{"compound": "atomic N adsorbed on bare W(110)", "system": "coverage 0.88 per nm²", "method": "vdW-DF2", "shortest bond from adsorbate N to surface W [Å]": 1.98}